At the r2SCAN with semicore states level, an O atom (bonded to 1 In, 1 Ga and 1 Zn at 1.84 to 2.04 Å) in low-density amorphous InGaZnO4 (5.53 g/cm³) (defect-free, quenched sample 7) (remark: such values missed their lab check; a learned potential made the glass) shows a ¹⁷O quadrupole coupling constant (C_Q) of 5.67 MHz.